Simulation summary

In3AlAs4 (P-43m, No. 215), gold substituting for aluminum (AuAl), an ordered alloy by DD-RSH-CAM (remark: may be too deep; a lower state may be missing) => zero-phonon line (ZPL) for electron capture at q = 0 0.67 eV
Mg3CdTe4 (P-43m, No. 215), interstitial cobalt atom (Co_i), an ordered alloy by DD-RSH-CAM (remark: a lower state may be missing; this method missed its lab check on levels) => ZPL for capture of a valence-band hole (initial charge state +1) 2.00 eV, reorganization energy for hole capture by the q = +1 defect 0.32 eV, ⟨ħω⟩ (h⁺ capture, initial q = +1) 25 meV, lower-bound Huang-Rhys factor for capture of a hole by the defect with charge +1 12.9, classical NMP hole-capture barrier (initial charge state +1) 2.18 eV, Eem (radiative h⁺ capture, initial charge +1) 1.68 eV